Simulation summary

Crystal, Symmetry, System, Functional, Result
K2HgPdF6, P2_1/c, transition: Néel, r2SCAN fit to orders, Néel temperature in the mean-field approximation from a fit to the energies of magnetic configurations 69 K; Curie-Weiss temperature from energy mapping -155 K; spin-wave bandwidth from exchange constants fitted to magnetic orderings 30 meV; spin-wave velocity (total-energy mapping) 19.7 km s⁻¹
zincblende CoO, F-43m, transition: Néel, "r2SCAN fit to orders, mean field", Néel temperature in the mean-field approximation from a fit to the energies of magnetic configurations 245 K
Mg4Ni2SiO8, I4/mmm, transition: Néel, r2SCAN+U fit to orders, Néel temperature in the mean-field approximation from a fit to the energies of magnetic configurations 417 K; Curie-Weiss temperature from energy mapping -496 K; spin-wave bandwidth from exchange constants fitted to magnetic orderings 112 meV; spin-wave velocity (total-energy mapping) 43.2 km s⁻¹
YMnAsO, P4/nmm, transition: Néel, "r2SCAN fit to orders, mean field", Néel temperature in the mean-field approximation from a fit to the energies of magnetic configurations 1556 K